- α-Si3N4 (P31c), K on Si's site, on the 6c site with 4 N neighbours at a mean 1.74 Å, with the pure elements as reservoirs: rev-vdW-DF2 with HSE06 band edges (remark: not converged with the cell's size; not checked against measurements) midgap formation energy 6.40 eV, energetically most favorable charge state, Fermi level halfway between VBM and CBM -1 e
- AlHF₂(a) → AlF₂(a) + H(a) on RhAl(110)-Al/Rh: harmonic transition-state theory on r2SCAN+rVV10//rev-vdW-DF2 (remark: the same calculation in rev-vdW-DF2 missed its lab check on barriers) log10 of the rate constant of the forward reaction in s⁻¹ at 200 °C 13.0, log10 of the rate constant of the forward reaction in s⁻¹ at 300 °C 13.0, log10 of the rate constant of the forward reaction in s⁻¹ at 400 °C 13.1, 300 °C reverse rate constant per site at unit coverages, log10(k/s⁻¹) 13.0, log10 of the fraction of gas-phase collisions with the surface that lead to reaction at 300 °C 0.0
- Hf₀.₅Zr₀.₅O₂ in the polar orthorhombic Pca2_1 structure with Al replacing 6.25% of the cations and O vacancies on 1.56% (compensating) and 1.56% (uncompensated) of the O sites, stress-free, one quasi-random Hf15Zr15Al2O62 cell, single domain, axis 1 the long one and 3 along the polarization as counted from fluorite: LDA (remark: not checked against measurements) C11 369 GPa, C22 394 GPa, C33 389 GPa, C23 139 GPa, C13 124 GPa, C12 156 GPa
- In-Ga-Zn oxide (amorphous, 2:3:1 metal atomic ratio), O atom (bonded to 1 In, 2 Ga and 1 Zn; 2.49 Å from the defect) at an O vacancy holding one H (charge +1; as H on metal; the missing O was bonded to 1 In and 2 Ga; nearest metals Ga at 1.8 Å, In at 2.2 Å, Ga at 2.9 Å, Ga at 3.4 Å and Ga at 3.6 Å): HSE06 on r2SCAN geometries (remark: such values missed their lab check; a learned potential made the glass; includes a lasting rearrangement of the glass) ¹⁷O quadrupole coupling constant (C_Q) 2.84 MHz
- TaN (Fm3̄m, no. 225), in shear on (111) along [11-2], other stresses relaxed: r²SCAN (remark: in r2SCAN the structure is unstable, or nearly so, even before it's strained) strain energy at 1.4% shear strain 0.7 meV atom⁻¹, strain energy at 3.5% shear strain 4.2 meV atom⁻¹, strain energy at 7% shear strain 16.4 meV atom⁻¹, strain energy at 8.8% shear strain 24.9 meV atom⁻¹, strain energy at 9.6% shear strain 29.4 meV atom⁻¹, strain energy at 10.5% shear strain 33.6 meV atom⁻¹
- single Cl dopant replacing a host atom 2.1 Å under the Cu(111) surface: RPBE on rescaled rev-vdW-DF2 geometries (remark: the same calculation in rev-vdW-DF2 missed its lab check on pure metals) Cl-for-Cu substitutional energy with μ(Cl) = E(HCl, gas) − ½E(H₂, gas) and μ(Cu) = E(solid Cu) per atom 2.51 eV, impurity segregation energy, E(this site) − E(same site type 4.1 Å deep) -0.15 eV
- In-Ga-Zn oxide (amorphous, 3:2:1 metal atomic ratio), O atom (bonded to 2 In and 1 Ga; 3.90 Å from the defect) at interstitial H (charge +1; as a hydroxyl; nearest metals Ga at 2.4 Å, In at 2.6 Å, Zn at 2.6 Å, Ga at 2.8 Å and In at 3.1 Å): r²SCAN (remark: not checked against measurements; a learned potential made the glass; without the cell's charged background, about 0.2 eV higher per unit of positive charge; with the core hole its sign may differ) ΔEB(O 1s, initial state) with respect to the pristine-film O average 0.30 eV, initial-state contribution to the O 1s binding energy shift, referenced to the same atom with no defect present 0.11 eV
- dangling bond of O3≡Si• type near the SiO₂/Si₀.₇₅Ge₀.₂₅(001) interface (Si₀.₇₅Ge₀.₂₅ strained to Si), 3.6 Å into the amorphous SiO2 from interface 2, total charge 0, reaction: Si• + HCl → Si-Cl + H: HISS (remark: one path at one site in one model; the released atom ends up bonded, not free; an end point may not be fully relaxed; not checked against measurements) forward energy barrier 0.44 eV, reverse barrier 1.83 eV, reaction energy, ΔE -1.39 eV
- HfSiO₄ in the amorphous state, reaction Si-O + H2 → Si-H + H-O of one molecule with one Si-O bond, at one 1.61 Å bond picked as typical, with the attacked Si bonded to 4 O, and the leaving O to 2 Si at an angle of 136° to the bond: r2SCAN+rVV10 (remark: barely checked against measurements; a learned potential made the glass; probably about 0.2 eV too low, to judge by coupled cluster on molecules; the search is unsure in glasses with a metal; the highest of 2 saddles; the attacked bond doesn't fully break; a higher saddle may lie on the way) E(TS) − E(free molecule) − E(empty glass) 2.55 eV, activation energy relative to the molecule's lowest-energy state next to the bond 2.60 eV
- the gas-phase dissociative ionization e⁻ + GaCl3(C2H4) → GaCl2(C2H4)⁺ + Cl + 2 e⁻: r2SCAN-D4//ωB97X-D3(BJ) (remark: not checked against measurements) thermodynamic energy threshold E_thr at 0 K 11.26 eV
- tungsten at the Σ5 [001](310) symmetrical tilt grain boundary in fcc rhodium, 1.09 solute atoms per nm²: r²SCAN (remark: this method missed its lab check) energy change on moving the solute from its most stable bulk Rh site to the most stable segregation site (negative if bound) -0.23 eV
- gas-phase dissociative ionization e⁻ + ScCl3(OMe2) → ScCl3 + Me2O⁺ + 2 e⁻: B2GP-PLYP-D3(BJ)//ωB97X-D3(BJ) (remark: not checked against measurements) thermodynamic energy threshold E_thr at 0 K 11.42 eV
- Y₂Ni₂Sn (Immm, no. 71), r2SCAN structure, axes a < b < c: r²SCAN average carrier speed at the Fermi level 4.23 ×10⁵ m/s
- single Nb atom on free-standing ML 1H-MoS₂ with one empty S column, where it lands: r2SCAN+rVV10 (remark: this method missed its lab check) distance of the atom from the monolayer mid-plane 1.78 Å
- an isolated pair of neutral Ge and Pb atoms, lowest electronic state found: scalar-relativistic r2SCAN energy difference ΔE between the second-lowest and lowest electronic configurations found at a separation of 2 Å 0.13 eV, energy difference ΔE between the second-lowest and lowest electronic configurations found at a separation of 2.2 Å 0.50 eV, energy difference ΔE between the second-lowest and lowest electronic configurations found at a separation of 2.4 Å 0.07 eV
- (2×2)-O_hcp/Ru(0001) at θ_O = 0.25, C atom (bonded to 3 H and N; C-N 1.41 Å; one of 2 alike) of intact adsorbed SiMe2(NMe2)2, coverage 0.99 per nm²: r2SCAN ΔSCF on r2SCAN+rVV10 geometries (remark: its lab check passed, but had no case like this) C 1s BE (vs. EF, one-point calibration to experiment) 285.19 eV
- anatase TiO2 with 1 Pb for Ti and 1 O vacancy in 8 formula units, lowest arrangement found, stress-free, space group Cm, the ideal anatase cell's axes a ≤ b, single domain at 0 K and fixed strain: LDA (remark: the same calculation in r2SCAN+rVV10 missed its lab check; the anatase cell is partly reconstructed) orientationally averaged static dielectric constant 28.5, static relative permittivity along the a axis 33.6, static permittivity in the b direction 28.4, c-axis static dielectric constant 23.6
- 4H-SiC (P6₃mc, no. 186), Cᵢ center, net spin 2 μB at charge 0 and 1 μB at charge -1, in a metastable form at charge 0: HSE (remark: such barriers missed their lab check, and real ones can be far lower) classical e⁻ capture barrier (CCD curve crossing, q_initial = 0) 0.01 eV, nonradiative electron capture barrier in the Marcus approximation, charge state 0 before capture 0.02 eV, Marcus hole-capture barrier, q = -1 0.61 eV
- In-Ga-Zn oxide (amorphous, 5:1:6 metal atomic ratio), In atom (neighbours O at 2.04, 2.06, 2.06 and 2.06 Å; nearest metal Zn at 3.08 Å; 2.31 Å from the defect) at an O vacancy (charge +2; the missing O was bonded to 2 In and 2 Zn; nearest metals In at 2.2 Å, Zn at 2.2 Å, Zn at 2.2 Å, In at 2.3 Å and Zn at 3.6 Å): r²SCAN (remark: not checked against measurements; a learned potential made the glass; includes a lasting rearrangement of the glass; without the cell's charged background, about 0.2 eV higher per unit of positive charge; with the core hole its sign may differ) ΔEB(In 1s, initial state) with respect to the pristine-film In average 0.02 eV, initial-state contribution to the In 1s binding energy shift, referenced to the same atom with no defect present 0.44 eV
- CH₃NH₂(ads) on CoSi₂(110) with Co/Si termination: detailed balance with unit sticking on r2SCAN+rVV10//rev-vdW-DF2 (remark: the same calculation in rev-vdW-DF2 missed its lab check on binding energies) log10 k_des(200 °C) in s⁻¹ 3.6, log10 k_des(300 °C) in s⁻¹ 5.8, log10 k_des(400 °C) in s⁻¹ 7.4
- In-Ga-Zn oxide (amorphous, 1:3:6 metal atomic ratio), O atom (bonded to 1 Ga and 2 Zn; to 1 Ga and 3 Zn without the defect; 2.36 Å from the defect) at an O vacancy holding one H (charge -1; as H on metal; the missing O was bonded to 1 Ga and 3 Zn; nearest metals Ga at 1.7 Å, Zn at 2.0 Å, Zn at 2.7 Å, Zn at 3.1 Å and Zn at 3.2 Å): LAK on r2SCAN geometries (remark: such values missed their lab check; a learned potential made the glass; it may ionize in a larger cell; metals trap two of the electrons, and in HSE06 such forms are almost never as stable as charge +1) ¹⁷O quadrupole coupling constant (C_Q) 4.76 MHz
- gaseous MoCl4(OiPr): ωB97M-V//PBE0-D3(BJ) ground-state spin multiplicity 2
- surface reaction cyclo[CCHCHCH(O)CHCH](ads) → cyclo[CCCHCH(O)CHCH](ads) + H(ads) on Mo(110): rev-vdW-DF2 (remark: this method missed its lab check) barrier height from the adsorbed reactant to the transition state 0.37 eV
- the reaction Si3H8* → SiH3SiH2SiH2* + H* on Si-terminated C54-TiSi2(111) precovered with 10.3 Cl per nm², 1.36 nm² cell: rev-vdW-DF2 (remark: this method missed its lab check on clean surfaces' barriers; the layer has a lower arrangement that the search missed; the surface itself rearranges; counts from the reactant's rearranged layer; the top may be too high, as its layer is in a higher form than the reactant's; may include a further rebuilding of the surface; it binds differently on the clean surface) ΔΔE_TS (covered − clean, each vs. gas phase) 2.24 eV
- In-Ga-Zn oxide (amorphous, 1:3:2 metal atomic ratio), In atom (bonded to 6 O; to 5 O without the defect; 2.30 Å from the defect) at an O vacancy (charge +2; the missing O was bonded to 2 In, 1 Ga and 1 Zn; nearest metals Ga at 2.1 Å, In at 2.3 Å, Zn at 2.5 Å, In at 2.7 Å and Ga at 3.6 Å): HSE06 on r2SCAN geometries (remark: such values missed their lab check, which had only other elements; a learned potential made the glass; includes a lasting rearrangement of the glass; the sign means little, as η is near 1) ¹¹⁵In quadrupolar coupling constant C_Q -263 MHz
- In + Re system (two neutral atoms in free space), lowest electronic state found, head-on collision, by centre-of-mass energy: scalar-relativistic MP2 (remark: not checked against measurements; lacks spin-orbit coupling, which matters here) distance of closest approach at 1 eV 2.237 Å, distance of closest approach at 3 eV 2.053 Å, distance of closest approach at 10 eV 1.797 Å, distance of closest approach at 30 eV 1.540 Å, distance of closest approach at 100 eV 1.242 Å
- Si-O scission by HF(aq) + H₃O⁺(aq) in Si(OH)₃-OTi(OH)₃ (Ti silicate cluster), 3 further explicit waters, etchant at 1 mol/L, its parts already together, associative path: PBE0-D3(BJ)/SMD//B3LYP-D4 (remark: this method missed its lab check; the metal has fewer neighbors than in many solids, so may react far more easily than its film; the metal may hold too few waters; forms with a further bridge, which can be much lower, were left out) Gibbs free energy of activation ΔG‡ at 25 °C for the greatest climb from the reactants or any previously reached minimum 42.5 kJ/mol, log10(k_Eyring/s⁻¹) per bond at 25 °C with 1 mol/L pre-associated etchant 5.3
- gaseous Fe(C2Me2)(CO)4, C2Me2: 2-butyne: ωB97M-V//PBE0-D3(BJ) ground-state spin multiplicity 1
- free-standing (010) slab of monoclinic (P21/c) Hf₀.₅Zr₀.₅O₂ with 5 cation layers, Hf and Zr in alternate planes, bare: HSE06 on r2SCAN+rVV10 geometries (remark: not checked against measurements; it may have no barrier to the lower form; only metastable; the k-mesh can miss a band edge) bulk-based electron affinity of the surface with the higher vacuum level 3.55 eV, depth of the bulk conduction band minimum below vacuum on the lower-vacuum-level side 3.38 eV
- the gas-phase reaction MgEt2 + NH3 → MgEt(NH2) + C2H6: PBE0-D3(BJ) (remark: not checked against measurements; the barrier from the reactants' complex may be much higher) ΔH^‡ at 298 K for one step, referenced to isolated reactants -6.5 kJ/mol, entropy of the transition state relative to the separated reactants at 298 K and 1 bar, single step -144 J/(mol K)
- Ir (Fm-3m), free-standing 1.69 nm diameter [110] nanowire, 43 atoms per repeat: PBEsol + non-self-consistent spin-orbit coupling on rescaled r2SCAN geometries DOS at EF 1.16 states/(eV atom)
- the gas-phase reaction TaF4(hmds) → TaF4 + hmds, hmds: bis(trimethylsilyl)amido: CCSD(T)//PBE0-D3(BJ) (remark: not checked against measurements) bond dissociation enthalpy, ΔH_298 451.3 kJ/mol